Computed values

We ran r2SCAN+rVV10 on one Cd atom on free-standing monolayer 1T-HfSe2 with two Se vacancies, one in each face and as close as they can be (at its deepest site) (remark: the spin state depends on the k-mesh) and found that its Hirshfeld moment of Cd is 0.09 μB and its net spin moment is 0.0 μB.